Simulation summary

Within r2SCAN, Ca6CuGa5 in Cmmm is found to have an interband ε_2 at 0.5 eV of 52, an interband ε_2 at 0.75 eV of 25, an interband ε_2 at 1 eV of 15, an interband ε_2 at 1.25 eV of 14, an interband ε_2 at 1.5 eV of 13 and an interband ε_2 at 2 eV of 11.

Within r2SCAN, AuCaPdSr in Amm2, no. 38 (remark: metallic, and in good metals electrons carry most of the heat) is found to have a B/G of 2.21, a longitudinal wave speed c_L of 3.36 km/s, a shear wave velocity of 1.79 km/s, an average sound speed v_avg of 2.00 km/s, a Debye temperature θ_D of 200 K and a minimal lattice thermal conductivity (k_min) of 0.44 W m⁻¹ K⁻¹.

Au₂SiTe₄Zn in I-42m, no. 121 was studied in r2SCAN+rVV10, where its absorption cross section per particle volume (C_abs/V) for a small sphere immersed in water, 400 to 700 nm equals 7.8 μm²/μm³ and its absorption cross section per particle volume (C_abs/V) for a small sphere immersed in water, 700 to 1350 nm equals 3.4 μm²/μm³.

B-type Ho₂O₇Si₂ was studied in r2SCAN, where its effective mass of electrons equals 0.55 mₑ.

SrPu(BO3)2 in R-3 was studied in r2SCAN+U, where its volume magnetization μ_0M equals 0.35 T.

CI₂OPt in C2/c, no. 15 was studied in r2SCAN+rVV10, where its mean Bader basin volume V_Bader of Pt equals 23.1 Å³, its mean Bader basin volume V_Bader of C equals 9.5 Å³, its mean Bader basin volume V_Bader of O equals 20.5 Å³ and its mean Bader basin volume V_Bader of I equals 43.5 Å³.

Within r2SCAN, Fe₂La₂O₃S₂ in I4/mmm, no. 139 is found to have a second-order elastic constant C11 of 200 GPa, a second-order elastic constant C12 of 85.6 GPa, a second-order elastic constant C13 of 56.3 GPa, a second-order elastic constant C33 of 108 GPa, a second-order elastic constant C44 of 41.5 GPa and a second-order elastic constant C66 of 72.5 GPa.

Within r2SCAN, AgGa₄Y₅ in P4/mmm, no. 123 is found to have a ħω_p of 2.93 eV, a v_F,rms of 3.75 ×10⁵ m/s, a product of electrical resistivity ρ and carrier mean free path λ of 25.2 ×10⁻¹⁶ Ω m², an ω_p,min of 1.89 eV, a ħω_p (max) of 3.33 eV and a figure of merit ρλ along the optimal transport axis of 19.5 ×10⁻¹⁶ Ω m².